With r2SCAN+rVV10, we obtain for the band of the antisymmetric Si-H stretch of SiH2 bonded to Cl and Si (one mode per cell) at the reacting site after the step SiH2Cl2(g) → SiH2Cl* + Cl* (at two bonded surface atoms (bare Si and bare Si)) on otherwise H-covered Si(110) (1.3 nm² cell) (remark: not checked against measurements; this method's intensities are noisy on Si and Ge, and weak ones by twofold or more; the product may have lower forms) an infrared band strength per cell for out-of-plane polarisation of 0.7 km/mol.